Calculated properties

* NH2/OH/NH-terminated a-Si2N2O (1.7, 3.4 and 3.4 groups/nm², respectively), etch step (*N)(*O)2SiF + HF(g) + NH3(g) → (*N)(*O)SiF2 + *OH + NH3(g) (HF breaking the Si-O back bond, with NH3 as the proton's relay), at the Si that starts bonded to F at 1.59, O at 1.62, O at 1.62 and N at 1.70 Å, whose 1.62 Å bond breaks, 1.18 nm² cell: RPBE//r2SCAN+rVV10 (remark: r2SCAN+rVV10 missed its lab check on barriers; a higher saddle may lie on the way; a proton is already shared or passed in the adsorbed state; its edge-sharing tetrahedra may be unusually reactive; one patch of a glass that a learned potential made; one site of one small amorphous model; the saddle covers only a later part of the step; the surface is metastable, as it has a lower form) forward barrier from the adsorbed state 0.99 eV, ΔE_overall (maximum of later-state minus earlier-state energy, incl. desorption) 0.99 eV
* amorphous Ga-Zn oxide (Ga:Zn = 1:5), O atom (bonded to 1 Ga and 3 Zn; 2.92 Å from the defect) at an O vacancy (charge 0; the missing O was bonded to 1 Ga and 3 Zn; nearest metals Zn at 1.4 Å, Zn at 1.8 Å, Zn at 1.9 Å, Ga at 3.0 Å and Zn at 3.4 Å): DFT-r2SCAN (remark: not checked against measurements; a learned potential made the glass; includes a lasting rearrangement of the glass; with the core hole its sign may differ) O 1s XPS binding energy shift (initial-state approximation) referenced to the mean of all O sites in the defect-free film 0.04 eV, O 1s binding energy shift without final-state effects, relative to the same atom in the absence of the defect -0.15 eV
* COOH adsorbed on Ir(211) already carrying 9.1 CO adsorbates per square nanometre, 1.09 nm² cell: rev-vdW-DF2 (remark: this method missed its lab check on clean surfaces) formation energy (gas-phase references: H2O, CH4, H2) 1.41 eV, change in adsorbate binding energy from the clean surface (positive = weakened, negative = strengthened) 0.80 eV
* the reactant complex of the gas-phase silylation Cu(iPr-amd) + SiH2Cl2 → Cu(SiHCl2) + HiPr-amd, singlet; HiPr-amd: N,N'-diisopropylacetamidine, iPr-amd: N,N'-diisopropylacetamidinate: ωB97X-D3(BJ) Cu-N bond length (bond that breaks during the reaction) 1.97 Å, Mayer bond index of the Cu-N bond that the reaction cleaves 1.06, H-Si bond length (bond that breaks during the reaction) 1.63 Å, Mayer bond index of the H-Si bond that the reaction cleaves 0.47, Cu-Si bond distance (bond that forms during the reaction) 2.29 Å, MBO of the Cu–Si bond that forms in the reaction 0.61